{"compound": "WSnS4", "space_group": "P2/m", "method": "PBE+D3(BJ)", "density of states within about 0.4 eV of the Fermi level [states/eV per atom]": 0.358, "shear modulus (Hill average) [GPa]": 29.76, "Young's modulus (Hill average) [GPa]": 72.04, "highest zone-centre vibration of the computed cell [cm⁻¹]": 358.3}
{"compound": "TiBe₁₂", "space_group": "I4/mmm", "system": "+2.25% (100) biaxial strain", "method": "GGA-PBE", "density of states within about 0.4 eV of the Fermi level [states/eV per atom]": 0.229, "mean in-plane stress, positive in tension [GPa]": 7.179}
{"compound": "AlMn₂ScAs", "space_group": "I4mm", "system": "magnetic moments reversed on every other (110) plane", "method": "GGA-PBEsol", "density of states within about 0.4 eV of the Fermi level [states/eV per atom]": 0.926, "largest spin moment on one atom [μB]": 2.103, "energy relative to the ferromagnetic start [meV per Mn atom]": 119.2}
{"compound": "Ti₈C₅", "space_group": "R3̄m", "system": "biaxially strained by -3.6% in the (0001) plane, cell otherwise fixed", "method": "RPBE", "density of states within about 0.4 eV of the Fermi level [states/eV per atom]": 0.494}
{"compound": "Co₂VTiSi₂", "space_group": "P2₁/m", "system": "-2% (001) biaxial strain", "method": "GGA-PBE", "remark": "doubtful: the average over energy may be far from the value at the Fermi level itself, and can even change the other way", "density of states within about 0.4 eV of the Fermi level [states/eV per atom]": 0.732}
{"compound": "InCa₂", "space_group": "Pnma", "method": "r²SCAN", "density of states within about 0.4 eV of the Fermi level [states/eV per atom]": 0.704}
{"compound": "ReMoS₂Se₂", "space_group": "P3m1", "method": "PBE+D3(BJ)", "density of states within about 0.4 eV of the Fermi level [states/eV per atom]": 0.455, "spin polarisation near the Fermi level [%]": 7.93, "largest spin moment on one atom [μB]": 0.348}
{"compound": "Pd₆Ge₂Si", "space_group": "P6̄", "method": "GGA-PBE", "density of states within about 0.4 eV of the Fermi level [states/eV per atom]": 0.238, "energy relative to the P-62m order with 50% unlike pairs [meV/atom]": 24.36}
{"compound": "AuCu5Sn6", "space_group": "P-3m1", "method": "optB86b-vdW", "density of states within about 0.4 eV of the Fermi level [states/eV per atom]": 0.329}
{"compound": "TaCr5N6", "space_group": "P-6m2", "system": "-3% biaxial strain in the (0001) plane", "method": "GGA-PBE", "density of states within about 0.4 eV of the Fermi level [states/eV per atom]": 0.597, "energy relative to the unstrained cell [meV/atom]": 37.49, "mean in-plane stress, positive in tension [GPa]": -24.17}
{"compound": "Hf₃CN₂", "space_group": "C2/m", "method": "r²SCAN", "density of states within about 0.4 eV of the Fermi level [states/eV per atom]": 0.246, "energy relative to the C2/m order with 50% unlike pairs [meV/atom]": 8.811}
{"compound": "MoZrHfN₃", "space_group": "P3m1", "method": "r2SCAN+rVV10", "density of states within about 0.4 eV of the Fermi level [states/eV per atom]": 0.482}
{"compound": "Pb₃La₅C", "space_group": "P6₃/mcm", "method": "GGA-PBEsol", "remark": "doubtful", "density of states within about 0.4 eV of the Fermi level [states/eV per atom]": 0.902}
{"compound": "TiHf₂N₃", "space_group": "C2/c", "method": "LDA", "density of states within about 0.4 eV of the Fermi level [states/eV per atom]": 0.379}
{"compound": "Au10CdSn", "space_group": "C2", "system": "-1.5% biaxial strain in the (001) plane", "method": "GGA-PBE", "density of states within about 0.4 eV of the Fermi level [states/eV per atom]": 0.325, "energy relative to the unstrained cell [meV/atom]": 3.687, "mean in-plane stress, positive in tension [GPa]": -1.624}
{"compound": "Ti₃ZrHf₂N₆", "space_group": "Cm", "system": "+1% (001) biaxial strain", "method": "GGA-PBEsol", "density of states within about 0.4 eV of the Fermi level [states/eV per atom]": 0.369, "energy relative to the unstrained cell [meV/atom]": 3.272, "mean in-plane stress, positive in tension [GPa]": 5.104}
{"compound": "VTi₂WO₈", "space_group": "Pmmm", "system": "ε_[100] = -1%, uniaxial", "method": "PW91", "density of states within about 0.4 eV of the Fermi level [states/eV per atom]": 0.470, "spin polarisation near the Fermi level [%]": 55.70, "largest spin moment on one atom [μB]": 1.284, "energy relative to the unstrained cell [meV/atom]": 1.009, "uniaxial stress, positive in tension [GPa]": -2.903}
{"compound": "Zr₂CN", "space_group": "P3̄m1", "method": "GGA-PBE", "density of states within about 0.4 eV of the Fermi level [states/eV per atom]": 0.241}
{"compound": "Si2CGe", "space_group": "P3m1", "system": "+1% biaxial strain in the (0001) plane, other dimensions held", "method": "LDA", "density of states within about 0.4 eV of the Fermi level [states/eV per atom]": 0.173}
{"compound": "ReTiS₃Se", "space_group": "P3m1", "system": "-2% (0001) biaxial strain", "method": "LDA", "remark": "doubtful", "density of states within about 0.4 eV of the Fermi level [states/eV per atom]": 0.614}
{"compound": "NbW₄HfC₆", "space_group": "P3m1", "system": "same cell size and shape as HfTa₄NbC₆", "method": "optB88-vdW", "density of states within about 0.4 eV of the Fermi level [states/eV per atom]": 0.461}
{"compound": "Mn2FePt9", "space_group": "P4/mmm", "method": "r2SCAN+rVV10", "density of states within about 0.4 eV of the Fermi level [states/eV per atom]": 0.623, "spin polarisation near the Fermi level [%]": 6.53, "largest spin moment on one atom [μB]": 4.063}
{"compound": "Fe₁₇Sc₂C₃", "space_group": "R3̄m", "system": "+2.4% strain along [0001], no Poisson relaxation", "method": "GGA-PBEsol", "density of states within about 0.4 eV of the Fermi level [states/eV per atom]": 1.024, "spin polarisation near the Fermi level [%]": -8.61, "largest spin moment on one atom [μB]": 2.381, "uniaxial stress, positive in tension [GPa]": 6.935}
{"compound": "AlGa₂N₂As", "space_group": "P3m1", "method": "revTPSS", "density of states within about 0.4 eV of the Fermi level [states/eV per atom]": 0.168}
{"compound": "Ti2NbCN2", "space_group": "Amm2", "system": "-1% biaxial strain in the (100) plane", "method": "GGA-PBE", "density of states within about 0.4 eV of the Fermi level [states/eV per atom]": 0.375}
{"compound": "ZnLi", "space_group": "P4₂/mmc", "method": "PBE+D3(BJ)", "density of states within about 0.4 eV of the Fermi level [states/eV per atom]": 0.302}
{"compound": "NbV₂TiO₈", "space_group": "Pm", "system": "ε_[001] = +1.5%, uniaxial", "method": "GGA-PBEsol", "density of states within about 0.4 eV of the Fermi level [states/eV per atom]": 0.319, "spin polarisation near the Fermi level [%]": 46.01, "largest spin moment on one atom [μB]": 0.927, "energy relative to the unstrained cell [meV/atom]": 0.394, "uniaxial stress, positive in tension [GPa]": 0.601}
{"compound": "Li9Sn4", "space_group": "P63/mmc", "system": "+1.6% biaxial strain in the (0001) plane", "method": "r²SCAN", "density of states within about 0.4 eV of the Fermi level [states/eV per atom]": 0.219}
{"compound": "Sn₂Si₄C₅Ge", "space_group": "P3m1", "method": "rev-vdW-DF2", "density of states within about 0.4 eV of the Fermi level [states/eV per atom]": 0.164}
{"compound": "Ir3Ni3Cd8", "space_group": "C2/m", "system": "+0.8% biaxial strain in the (010) plane", "method": "GGA-PBE", "density of states within about 0.4 eV of the Fermi level [states/eV per atom]": 0.765, "energy relative to the unstrained cell [meV/atom]": 0.695, "mean in-plane stress, positive in tension [GPa]": 0.992}
{"compound": "Ir₂Co₃Si₁₀", "space_group": "R3̄m", "system": "-2.4% (010) biaxial strain", "method": "GGA-PBE", "density of states within about 0.4 eV of the Fermi level [states/eV per atom]": 0.329}
{"compound": "BiAlMg₁₄", "space_group": "P6̄m2", "method": "optB88-vdW", "density of states within about 0.4 eV of the Fermi level [states/eV per atom]": 0.412}